Calculated properties

bond-breaking step MoO2Cl2* → MoOCl2* + O* on boron-precovered molybdenum (321), 16.2 B nm⁻², slab cell with a surface area of 1.11 nm² by harmonic transition-state theory on r2SCAN+rVV10//rev-vdW-DF2 (remark: the same calculation in rev-vdW-DF2 missed its lab check on clean surfaces' barriers; it may split as it lands; the search may have missed a lower arrangement of the layer; may be too fast, as any rise to the separated fragments isn't counted) => decadic logarithm of the forward rate coefficient in s⁻¹ at 200 °C 0.4, decadic logarithm of the forward rate coefficient in s⁻¹ at 300 °C 2.6, decadic logarithm of the forward rate coefficient in s⁻¹ at 400 °C 4.2
Re_3/RuO2(110) (clean surface), lowest-energy isomer located, incl. any surface reaction by GGA-PBEsol (remark: it reacts with the surface, and a lower structure may well be missing; the slab's magnetism may be an artefact) => shortest Re-Re bond length in the cluster 2.41 Å, nearest-neighbor distance to a surface O atom 1.77 Å, net Bader charge of the cluster 3.59 e, cluster net spin magnetic moment from Hirshfeld analysis 0.0 μ_B, cluster adhesion energy referenced to the unrelaxed gas-phase cluster in its supported shape (positive means bound) 17.61 eV